DFT results

According to DFT (PBEsol), a (010)-oriented NbSb2 surface (C2/m, #12) (5.4 Å film) has a surface formation energy of 1.4 J/m².

At the DFT (PBE) level, a (100)-oriented KAlF4 surface (I-4m2, #119) (18.3 Å film) shows a surface formation energy of 0.2 J/m².

At the DFT (PBE) level, a (010)-oriented Zr2GaBi surface (Amm2, #38) (5.9 Å film) (remark: doubtful: it includes the strain energy of another functional's geometry) shows a surface formation energy of 1.4 J/m².

According to rigid-ion Morse (force field), a (001)-oriented TiSiO4 surface (P2/c, #13) (8.9 Å film) has a surface formation energy of 1.4 J/m².

At the PET-OMat-S (machine-learned potential) level, a (001)-oriented B20 CoGe surface (P213, #198) (4.6 Å film) shows a surface formation energy of 1.2 J/m².

According to DFT (PBEsol), a (010)-oriented SrF2 surface (Pnma, #62) (5.7 Å film) has a surface formation energy of 0.6 J/m². Measurements on SrF2 (fluorite, Fm-3m) find a surface energy of 0.356 J/m² (controlled cleavage).

At the PET-OMAD-S+D3(BJ) (machine-learned potential) level, a (100)-oriented Ga3Al2As5 surface (Imm2, #44) (6.1 Å film) shows a surface formation energy of 1.0 J/m².

At the MEAM (force field) level, a (10-10)-oriented CoCu surface (P-3m1, #164) (8.6 Å film) shows a surface formation energy of 1.6 J/m².

According to DFT (PBE), a (110)-oriented TiTaSi4 surface (F222, #22) (4.2 Å film) has a surface formation energy of 1.9 J/m².

At the DFT (PBE) level, a (010)-oriented Al4P2AsSb surface (Cm, #8) (4.1 Å film) shows a surface formation energy of 0.5 J/m².

At the DFT (PBEsol) level, a (101)-oriented ThCr2Si2-type LaCo2P2 surface (I4/mmm, #139) (7.1 Å film) shows a surface formation energy of 1.5 J/m².

At the DFT (r2SCAN) level, a (11-20)-oriented In2PAs surface (R3m, #160) (4.2 Å film) (remark: doubtful: it includes the strain energy of another functional's geometry) shows a surface formation energy of 0.5 J/m².